compound  symmetry  system  functional  result  measured
2H-tin disulfide  -  +3.6% shear strain between [1-100] and [0001]  PBE0  calculated electronic band gap 2.8 eV  unstrained SnS2 (2H, P-3m1): band gap = 2.2 eV (indirect)
Hg₃Ba₂As₂O₂  I4/mmm  -  DFT (PBEsol)  theoretical density 9.110 g/cm3; average distance from each atom to its closest neighbor 2.618 angstrom; unit-cell edge length a 4.491 angstrom; unit cell dimension c 19.13 angstrom; average nearest-neighbor distance at the 4-coordinate Hg site 2.613 angstrom  -
LuAlO3  P63/mmc  -  DFT (PBE)  calculated lowest direct bandgap 3.732 eV  -
In3As2Sb  P3m1  -0.75% uniaxial strain along [11-20]  PET-OMat-S (machine-learned potential)  mean atomic volume 32 Å^3/atom  -
NaSn₃ intermetallic  Pm3̄m  +1.2% uniaxial strain along [001]  DFT (LDA)  mean atomic volume 25 Å^3/atom  -
hafnium zirconium tin oxide HfZr₂SnO₈  I4̄2m  -  PET-OMat-S (machine-learned potential)  mean atomic volume 12 Å^3/atom  -
AgSbF2Br2  P4mm  -1% biaxial strain in the (001) plane  PBE+D3(BJ)  unit-cell edge length a 3.838 angstrom; unit cell dimension c 8.624 angstrom; theoretical density 5.586 g/cm3; average distance from each atom to its closest neighbor 2.478 angstrom; shortest Sb nearest-neighbour distance 2.170 angstrom; distance from Sb to its farthest first-shell neighbor 2.170 angstrom  -
thallium vanadium oxide Tl₅VO₄  Pmn2₁  -  PBE+U  unit-cell edge length a 10.25 angstrom; length of lattice vector b 8.331 angstrom; unit cell dimension c 6.045 angstrom  -
CuAl intermetallic  P4/mmm  -  DFT (PBEsol)  density of electronic states g(E) within roughly 0.2 eV on either side of the Fermi level 0.289 states/eV per atom  -
cadmium germanium nitride  P3m1  -  DFT (PBE)  E_f 0.2 eV per atom  -
ordered In₀.₅Al₀.₅N  Pmn2₁  -  HSE06@PBE  calculated electronic band gap 2.2 eV  In0.5Al0.5N (alloy, wurtzite, P63mc): optical gap = 2.56 eV (film, sputtered on sapphire, degenerate n-type 10^20-10^21 cm-3, Burstein-Moss shifted)
SiGe7  P3m1  -1.5% uniaxial strain along [0001]  Tersoff (force field)  mean atomic volume 22 Å^3/atom  -